First-principles data

crystal	space group	case	method	remark	result
wurtzite BeO	-	defect pair of F replacing O and Li replacing Be, most stable configuration of each charge state	hybrid DFT (HSE06)	the pair may not be bound; not checked against measurements	change in formation energy at a hydrostatic volume change of -1.5% (charge -2, Fermi level at the valence band top) 315 meV; change in formation energy at a hydrostatic volume change of +1.5% (charge -2, Fermi level at the valence band top) -316 meV; change in formation energy at -2% biaxial strain in the (001) plane (charge -2, Fermi level at the valence band top) 384 meV; change in formation energy at +2% biaxial strain in the (001) plane (charge -2, Fermi level at the valence band top) -795 meV; change in formation energy at -1% strain under uniaxial stress along [100] in the most favourable orientation (charge -2, Fermi level at the valence band top) 59 meV; change in formation energy at +1% strain under uniaxial stress along [100] in the most favourable orientation (charge -2, Fermi level at the valence band top) -169 meV
amorphous In-Ga-Zn-O (In:Ga:Zn = 2:1:3)	-	Zn atom (bonded to 4 O; 3.83 Å from the defect) at interstitial H (charge -1; as a hydroxyl; nearest metals Zn at 2.3 Å, Zn at 2.4 Å, Ga at 2.7 Å, Zn at 2.9 Å and Ga at 3.0 Å)	DFT (r2SCAN)	not checked against measurements; a learned potential made the glass; it may ionize in a larger cell; metals trap two of the electrons, and in HSE06 such forms are almost never as stable as charge +1; without the cell's charged background, about 0.2 eV higher per unit of positive charge; with the core hole its sign may differ	initial-state Zn 1s binding-energy shift (relative to its element's mean in the defect-free film) 0.29 eV; initial-state Zn 1s binding-energy shift (relative to the same atom without the defect) -0.15 eV
interstitial O atom just below the stepped (211) surface of rhodium	-	1.4 O atoms/nm², lowest-energy site within 2.15 Å below the surface	rev-vdW-DF2	-	height of O above the clean surface's top atoms -0.72 Å; distance from O to the nearest Rh 1.90 Å; Bader charge of O -0.80 e
amorphous-phase AlOF	-	ligand transfer F* + HCOOH → HCOO* + HF, which hands HCOO to a top Al atom (originally bonded to 4 F and 2 O), surface unit cell of 1.39 nm²	r²SCAN+rVV10	not checked against measurements; one site of one small amorphous model; other bonds change too; the starting site has a lower form	adsorption energy before reaction (negative if bound) -1.99 eV; reaction energy (from the separated reactants to the adsorbed products, before desorption) -0.38 eV
antipolar orthorhombic (Pbca) HfO2 with Al on 3.12% of the cation sites, Y on 3.12% of the cation sites and compensating vacancies on 1.56% of the O sites	-	stress-free, one quasi-random Hf30AlYO63 cell	DFT (LDA)	not checked against measurements	energy relative to the polar Pca21 phase -19.5 meV per formula unit
indium aluminum arsenide InAl3As4	P-43m, No. 215	Bi replacing Al, atomically ordered alloy	G₀W₀@r²SCAN + r²SCAN relaxation energies	spin-orbit coupling matters here, and is left out; not converged with the cell's size; not checked against measurements	transition level above valence band (+2/+1) 0.50 eV; transition level above valence band (+1/0) 0.98 eV
Ni_i in amorphous GeO2	-	total charge +2, EF halfway between the band edges, sample mean over cells with the metal at each cell's lowest-energy site	r²SCAN+rVV10 on r²SCAN geometries	not checked against measurements; a learned potential made the glass	solution energy (against bulk Ni) 0.17 eV; solution energy (against a free Ni atom) -4.68 eV
CHCHCHC adsorbed on the Ir(111) surface precovered with 3.9 × 10^14 N atoms/cm²	-	1.03 nm² surface supercell	RPBE//rev-vdW-DF2	the same calculation in rev-vdW-DF2 missed its lab check on clean surfaces	formation energy (against CH4(g) and H2(g)) 5.90 eV; change in adsorption energy from the clean surface (positive if weaker) 0.87 eV
gas-phase dissociative ionization e⁻ + CrO2(OiPr)2 → CrO(OiPr)2 + O⁺ + 2 e⁻	-	-	PBE0-D3(BJ)//ωB97X-D3(BJ)	not checked against measurements; the double hybrid and the other functionals disagree	thermochemical threshold energy at 0 K 18.03 eV
transition state of the gas-phase ligand exchange Ru(acac)3 + BH3 → RuH(acac)2 + BH2OC(CH3)(CHC(CH3)(O))	-	doublet path, step 2 of 2; acac: acetylacetonate	ωB97X-D3(BJ)	-	B-O distance (bond that the reaction forms) 1.45 Å; B-O Mayer bond order (bond that the reaction forms) 0.87
ZnF2(110) facet	-	ligand transfer F* + BBr3 → Br* + BFBr2, which hands Br to a top Zn atom (originally bonded to 5 F), surface unit cell of 1.65 nm²	r²SCAN+rVV10	-	Br-Zn distance at the transition state (a bond that the reaction forms) 2.52 Å; B-F distance at the transition state (a bond that the reaction forms) 1.39 Å; B-Br distance at the transition state (a bond that the reaction breaks) 2.48 Å; lower bound on the transition state's imaginary frequency 73 cm-1
zinc blende InAs	F-43m, No. 216	interstitial B atom, charge +1, defect conc. 1E20 cm-3, w/o free-carrier scattering	r²SCAN + T-matrix and Boltzmann transport	this method missed its lab check on dopants that give free carriers; the defect's scattering is probably a little low; the host's gap nearly or wholly closes in this functional	mean phonon-defect scattering rate from the force-constant change alone (0.5 THz) 0.30 ns⁻¹; mean phonon-defect scattering rate from the force-constant change alone (1 THz) 55 ns⁻¹; mean phonon-defect scattering rate from the force-constant change alone (1.5 THz) 48 ns⁻¹; mean phonon-defect scattering rate from the force-constant change alone (2 THz) 44 ns⁻¹
α-cristobalite SiO2(101) with 4.9 single silanols per nm²	-	surface O atom (bonded to H and Si, and to Zr of the adsorbate; level with the adsorbate-free surface's top heavy atom) beside the adsorbed product of the step O-Zr(NEtMe)3* + NH3 → O-Zr(NH2)(NEtMe)2* + HNEtMe (earlier: Zr(NEtMe)4 binds at O-H and loses NEtMe as HNEtMe), coverage 0.61 per nm²	r²SCAN ΔSCF on r²SCAN+rVV10 geometries	its lab check passed, but had no case like this; the product may have lower forms	core-level O 1s binding energy (from the vacuum level of the adsorbate-free surface, calibrated to one measured line) 538.97 eV; core-level O 1s binding-energy shift (relative to the substrate's own line) 1.00 eV; initial-state part of the O 1s shift (relative to the substrate's own line) 0.83 eV; final-state (screening) part of the O 1s shift (relative to the substrate's own line) 0.17 eV
Σ5 (310)[001] symmetric tilt coincidence-site-lattice boundary in CsCl-type RhAl with Zr occupying the Al site	-	1 solute atom per 0.84 nm²	RPBE	not checked against measurements	Rice-Wang change in the work of separation per solute atom (negative if embrittling) (solute at its most stable site on either fracture surface) 0.22 eV
bare Mo(110) slab	-	surface Mo atom (bonded to 10 Mo, and to 2 C and Co of the adsorbate; 0.1 Å below the adsorbate-free surface's top heavy atom; one of 2 alike) beside the adsorbed product of the step CCTBA → CO* + C11H10Co2O5* (CCTBA dissociates at its Co-C bond), areal coverage of 0.89 per square nanometer	r²SCAN on r²SCAN+rVV10 geometries	the product may have lower forms	Bader charge of Mo (ground state) 0.35 e; Bader charge of Mo (with the core hole, counting its charge) -0.13 e; range of the initial-state Mo 3d5/2 shifts over the like atoms (highest less lowest) 0.31 eV
InGaZnO4	P2/m	Al on Zn's site next to a vacancy of In, with its cations ordered, on the In site with 6 O neighbours at a mean 2.19 Å, net spin 2 μB at charge 0 and 1 μB at charge -1	DD-r²SCAN	one charge is never the lowest (negative U); the same atoms are lower as another defect; the spin is unsure; such values missed their lab check	relaxation energy (charge 0, from the geometry of charge -1) 1.31 eV; Huang Rhys factor (charge 0, from the geometry of charge -1) 44; effective phonon energy (charge 0, along the 0/-1 configuration coordinate) 26 meV; relaxation energy (charge -1, from the geometry of charge 0) 1.46 eV; Huang Rhys factor (charge -1, from the geometry of charge 0) 43; effective phonon energy (charge -1, along the 0/-1 configuration coordinate) 31 meV
alpha-Al2O3	-	defect pair of Hf replacing Al and Si replacing Al, charge +1, spin 1/2, about C3 symmetry, nucleus: O with 2 Al at 1.80 to 1.81 Å and 1 Hf at 2.04 Å, 2.39 Å from the atom with the most spin, mean of 3 alike	hybrid DFT (HSE06)	this charge is never the stable one	net p spin on the atom (in its PAW sphere) 0.079 electrons
dissociation of adsorbed N2H4 into 2 adsorbed NH2 on Ru(0001) with 9.8 preadsorbed CO per nm²	-	1.02 nm² surface supercell	harmonic transition-state theory on rev-vdW-DF2	this method missed its lab check on clean surfaces' barriers; any barrier to entering the layer is left out	log10 of the reaction probability per collision from the gas (300 °C, if the layer doesn't block it) 0.0
In-on-P substitution close to the interface of a pseudomorphic In0.5Ga0.5As layer on InP(001)	-	2.1 Å inside the InP layer from interface no. 1, 4-fold In coordination	hybrid DFT (HSE06)	one site in one model; one charge is only metastable; this method missed its lab check	vertical level above valence band of In0.5Ga0.5As (charge -1 to -2) 1.12 eV; relaxation energy after the vertical transition (charge -1 to -2) 0.23 eV; vertical level above valence band of In0.5Ga0.5As (charge -2 to -1) 0.68 eV; relaxation energy after the vertical transition (charge -2 to -1) 0.21 eV; mass-weighted displacement ΔQ between the charge states (-1/-2) 3.3 amu^½ Å
cubic Sc2O3	Ia-3	Pd on Sc's site, on the 8a site with 6 O neighbours at a mean 2.12 Å	hybrid DFT (HSE06)	-	zero phonon line (electron capture at charge 0) 3.02 eV; relaxation energy (electron capture at charge 0) 1.43 eV; mean phonon energy (electron capture at charge 0) 70 meV; lower bound on the Huang Rhys factor (electron capture at charge 0) 20.5; classical barrier to nonradiative capture (electron capture at charge 0) 0.44 eV; emission peak if radiative (electron capture at charge 0) 1.59 eV
β-Si3N4(0001) functionalized with NH2 at 6.0/nm² and NH at 6.0/nm²	-	band of the wag of NH2 bonded to Hf and Si (mixed with the twist of NH2 bonded to Hf and Si; the 2nd highest in wavenumber of 4 such; one mode per cell) at the reacting site after the step N-H* + HfBr4 → N-HfBr3* + HBr, 1.5 nm² supercell	DFT (PBEsol)	not checked against measurements; the product may have lower forms	infrared intensity (per cell, field normal to the surface) 6.6 km/mol
bare Si(001)-2×1	-	band of the As-H stretch of AsH2 bonded to Si (the lower in wavenumber of 2 such; one mode per cell) at the reacting site after the step AsH3(g) → AsH2* + H* (at the two atoms of one dimer (bare Si and bare Sn)), 2.4 nm² supercell	DFT (PBEsol)	the product may have lower forms	harmonic wavenumber 1950 cm-1
amorphous In-Ga-O with In:Ga = 1:2	-	O atom (of a hydroxyl; neighbours Ga at 2.06 Å (which has 6 O), Ga at 2.08 Å (4 O), In at 2.23 Å (6 O); H at 1.034 Å; 1.03 Å from the defect) at interstitial H (charge -1; as a hydroxyl; nearest metals In at 2.5 Å, In at 2.5 Å, Ga at 2.5 Å, Ga at 2.6 Å and In at 2.6 Å)	DFT (r2SCAN)	not checked against measurements; a learned potential made the glass; metals trap two of the electrons, and in HSE06 such forms are almost never as stable as charge +1; without the cell's charged background, about 0.2 eV higher per unit of positive charge; with the core hole its sign may differ	initial-state O 1s binding-energy shift (relative to its element's mean in the defect-free film) 0.18 eV; initial-state O 1s binding-energy shift (relative to the same atom without the defect) 0.53 eV
(11-20) face of alpha-AlF3	-	reaction Al* + F* + HCOOH(g) → Al(HCOO)* + HF(g) at a top Al atom (originally bonded to 5 F), surface unit cell of 1.39 nm²	HSE06-D3(BJ)//r²SCAN+rVV10	not checked against measurements	reaction energy of the ligand's uptake -0.85 eV